DFT results

1. 180° domain wall on the (21-30) plane in wurtzite Al0.833B0.167N, IDB*, kink density 1 per 2.5 cells, wall displacement via kink migration, single random-alloy realization, 216 sites: r²SCAN+rVV10 mean bond length of Al (inside a domain) 1.878 Å, mean bond length of B (inside a domain) 1.658 Å, mean bond length of Al (at the wall) 1.871 Å, mean bond length of B (at the wall) 1.659 Å
2. the 180° domain wall on (10-10) in wurtzite Al0.574Zn0.213Ti0.213N, the zigzag inversion boundary IDB*, one random arrangement of 216 sites: r²SCAN+rVV10 mean bond length of Al (inside a domain) 1.896 Å, mean bond length of Zn (inside a domain) 2.031 Å, mean bond length of Ti (inside a domain) 1.929 Å, mean bond length of Al (at the wall) 1.892 Å, mean bond length of Zn (at the wall) 2.036 Å, mean bond length of Ti (at the wall) 1.927 Å
3. perovskite superlattice with SrTiO3 and LaAlO3 layered parallel to the (001) plane, 2 + 2 cation planes per period, cell relaxed to zero stress, P4bm: r²SCAN+rVV10 (remark: not checked against measurements) mean bond length of Al 1.908 Å, shortest bond of Al 1.844 Å, effective coordination number of Al 6, largest displacement of Al from its ideal site 0.07 Å, largest displacement of O from its ideal site 0.37 Å
4. rutile TiO2 with 1 Al for Ti and 1 F for O in 8 formula units, lowest arrangement found, (101) film clamped to the lattice of SnO2, space group P1: r²SCAN+rVV10 (remark: not checked against measurements; for one orientation of the dopants) mean bond length of Al 1.920 Å, shortest bond of Al 1.868 Å, effective coordination number of Al 5.7, largest displacement of Al from its ideal site 0.02 Å, mean bond length of Ti 1.941 Å, shortest bond of Ti 1.768 Å
5. Ruddlesden-Popper-type Sr3Ti2O7 with 1 La and 1 Al substituting for Sr and Ti, respectively, per 2 formula units, lowest arrangement found, stress-free, space group Amm2: r²SCAN+rVV10 (remark: not checked against measurements) mean bond length of Al 1.918 Å, shortest bond of Al 1.906 Å, effective coordination number of Al 6, largest displacement of Al from its ideal site 0.04 Å, largest displacement of O from its ideal site 0.17 Å
6. the 180° domain wall on (11-20) in wurtzite Al0.917Mg0.042Zr0.042N, the armchair inversion boundary, one random arrangement of 240 sites: r²SCAN+rVV10 mean bond length of Al (inside a domain) 1.895 Å, mean bond length of Mg (inside a domain) 2.036 Å, mean bond length of Zr (inside a domain) 2.050 Å, mean bond length of Al (at the wall) 1.888 Å, mean bond length of Mg (at the wall) 2.030 Å, mean bond length of Zr (at the wall) 2.052 Å
7. 180° domain wall on the (10-10) plane in wurtzite AlN, zigzag IDB*, -1% biaxial strain in the c-plane: r²SCAN+rVV10 mean bond length of Al (inside a domain) 1.879 Å, mean bond length of Al (at the wall) 1.872 Å, mean bond length of Al (at the moving wall's transition state) 1.864 Å
8. rutile cell of 8 TiO2 formula units with 2 Ti replaced with Al and 1 O atom removed, most stable configuration found, (100)-oriented film, +2% in-plane biaxial strain, P1 symmetry: r²SCAN+rVV10 (remark: not checked against measurements) mean bond length of Al 1.885 Å, shortest bond of Al 1.791 Å, effective coordination number of Al 5.4, largest displacement of Al from its ideal site 0.30 Å, mean bond length of Ti 1.935 Å, shortest bond of Ti 1.759 Å
9. perovskite SrTiO3 with 1 Sr replaced by La and 1 Ti by Al in a supercell of 4 formula units, (110) epilayer commensurately strained on SrRuO3, most stable atomic arrangement identified, sp. gr. P1: r²SCAN+rVV10 (remark: not checked against measurements; for one orientation of the dopants; its symmetry isn't settled) mean bond length of Al 1.927 Å, shortest bond of Al 1.914 Å, effective coordination number of Al 6, largest displacement of Al from its ideal site 0.00 Å, largest displacement of O from its ideal site 0.31 Å
10. rutile TiO2 with 2 Al for Ti and 1 O vacancy in 8 formula units, lowest arrangement found, (101) film clamped to the lattice of IrO2, space group P1: r²SCAN+rVV10 (remark: not checked against measurements) mean bond length of Al 1.874 Å, shortest bond of Al 1.781 Å, effective coordination number of Al 5.4, largest displacement of Al from its ideal site 0.28 Å, mean bond length of Ti 1.928 Å, shortest bond of Ti 1.752 Å
11. 180° domain wall on the (11-20) plane in wurtzite Al0.917B0.083N, (11-20) armchair IDB, one 240-site random-alloy cell: r²SCAN+rVV10 mean bond length of Al (inside a domain) 1.884 Å, mean bond length of B (inside a domain) 1.667 Å, mean bond length of Al (at the wall) 1.878 Å, mean bond length of B (at the wall) 1.659 Å
12. 180° domain wall on the (11-20) plane in wurtzite Al0.500Mg0.250Zr0.250N, (11-20) armchair IDB, one 240-site random-alloy cell: r²SCAN+rVV10 mean bond length of Al (inside a domain) 1.917 Å, mean bond length of Mg (inside a domain) 2.076 Å, mean bond length of Zr (inside a domain) 2.101 Å, mean bond length of Al (at the wall) 1.913 Å, mean bond length of Mg (at the wall) 2.090 Å, mean bond length of Zr (at the wall) 2.099 Å
13. 180° domain wall on the (10-10) plane in wurtzite Al0.574Mg0.213Ti0.213N, IDB* (zigzag) domain wall, one random supercell of 216 sites, no configurational averaging: r²SCAN+rVV10 mean bond length of Al (inside a domain) 1.900 Å, mean bond length of Mg (inside a domain) 2.061 Å, mean bond length of Ti (inside a domain) 1.930 Å, mean bond length of Al (at the wall) 1.896 Å, mean bond length of Mg (at the wall) 2.076 Å, mean bond length of Ti (at the wall) 1.927 Å
14. 180° domain wall on the (10-10) plane in wurtzite Al0.574Mg0.213Zr0.213N, IDB* (zigzag) domain wall, one random supercell of 216 sites, no configurational averaging: r²SCAN+rVV10 mean bond length of Al (inside a domain) 1.913 Å, mean bond length of Mg (inside a domain) 2.086 Å, mean bond length of Zr (inside a domain) 2.085 Å, mean bond length of Al (at the wall) 1.911 Å, mean bond length of Mg (at the wall) 2.094 Å, mean bond length of Zr (at the wall) 2.082 Å
15. the 180° domain wall on (11-20) in wurtzite Al0.667Sc0.167Ga0.167N, the armchair inversion boundary, one random arrangement of 240 sites: r²SCAN+rVV10 mean bond length of Al (inside a domain) 1.901 Å, mean bond length of Sc (inside a domain) 2.063 Å, mean bond length of Ga (inside a domain) 1.951 Å, mean bond length of Al (at the wall) 1.895 Å, mean bond length of Sc (at the wall) 2.057 Å, mean bond length of Ga (at the wall) 1.948 Å
16. 180° domain wall on the (10-10) plane in wurtzite Al0.870B0.130N, IDB* (zigzag) domain wall, one random supercell of 216 sites, no configurational averaging: r²SCAN+rVV10 mean bond length of Al (inside a domain) 1.882 Å, mean bond length of B (inside a domain) 1.651 Å, mean bond length of Al (at the wall) 1.877 Å, mean bond length of B (at the wall) 1.632 Å